DFT results

We ran r2SCAN on Ge2Pb2Tm5 (Cmce, No. 64) and found that its shear modulus is 36 GPa and its Young's modulus is 91 GPa. When Sc6GeSe5 (C2/m) is calculated with r2SCAN, the shear modulus is 51 GPa and the Young's modulus is 126 GPa. We ran r²SCAN+U on Be4Fe3O24Si6Zn5 (P1, No. 1) and found that its shear modulus is 48 GPa and its Young's modulus is 129 GPa. We ran r2SCAN on Li3BO (R-3m) and found that its shear modulus is 38 GPa and its Young's modulus is 90 GPa.